amorphous HfO2 with 6.7 F/nm², ligand transfer F* + Ga(NMe2)3 → NMe2* + GaF(NMe2)2, which hands NMe2 to a top Hf atom (originally bonded to 5 F and 1 O), 1.19 nm² surface cell; r2SCAN+rVV10 (remark: one patch of a glass that a learned potential made; the product has a lower form; the surface is metastable, as it has a lower form); ZPE(separated products) − ZPE(separated reactants): 0.00 eV
fluorine loss from adsorbed SiClF2 (SiClF2* → SiClF* + F*) on the Ni/Si-terminated NiSi(010) slab with bulk axes b < a < c; RPBE//rev-vdW-DF2 (remark: not checked against measurements); reaction energy for separately adsorbed reactants and products: -0.45 eV
substitutional Ga at a site 3.0 Å below the Ru(10-10) surface; rev-vdW-DF2; vertical offset of Ga above the highest atoms of the clean substrate: -3.04 Å; deviation of the gallium atom from the regular lattice position: 0.04 Å; nearest Ga–Ru separation: 2.67 Å; QTAIM charge of Ga: 0.46 e; largest atomic displacement in the host lattice: 0.04 Å
substitutional Ge at a site 4.5 Å below the Pd(111) surface; BEEF-vdW on rescaled rev-vdW-DF2 geometries (remark: the same calculation in rev-vdW-DF2 missed its lab check on pure metals); energy to replace one palladium atom with germanium using the elemental solids as reservoirs: -1.63 eV
γ-InSe (space group R3m, no. 160), Sb_{Se} center, site 3a, first shell 3 × In at 2.65 Å on average, μ_i = μ_i(elemental); r2SCAN+rVV10 with HSE06 band edges (remark: not checked against measurements); E_form (E_F at midgap): 1.84 eV; most stable charge state with the Fermi level at midgap: -1 e
third intermediate in the aqueous cleavage of the Si-N bond of SiH2(NH2)-NHSiH3 (a cluster model of hydrogen-rich nitride or polysilazane) by water, 3 further explicit waters, in pure water, associative path; at this point: adduct; B3LYP-D4/C-PCM; silicon–nitrogen separation along the bond to the leaving group: 2.106 Å; interatomic distance between Si and O in the new bond: 1.607 Å; new bond–leaving group bond angle: 92 degrees
F/Si(110) at a coverage of one F on every top-layer Si atom, etch step (*Si)SiF3 → *SiF + SiF2(g) (SiF2 leaving; once the site has reacted with 2 F2), 1.25 nm² surface cell; transition-state theory on HSE06-D3(BJ)//r2SCAN+rVV10 with a ωB97M-V cluster correction (remark: r2SCAN+rVV10 missed its lab check on barriers); common logarithm of the barrier-crossing rate coefficient in s⁻¹ at 25 °C: -12.3; common logarithm of the barrier-crossing rate coefficient in s⁻¹ at 250 °C: -1.4; common logarithm of the barrier-crossing rate coefficient in s⁻¹ at 600 °C: 4.4
wurtzite-structure AlN containing 12.5 at.% calcium and 12.5 at.% zirconium relative to total cations, unstressed, disorder represented by a single Al36Ca6Zr6N48 quasirandom cell; r2SCAN+rVV10; mean net Bader charge of Al: 2.49 e; mean net Bader charge of Zr: 2.28 e; mean net Bader charge of Ca: 1.43 e; mean net Bader charge of N: -2.33 e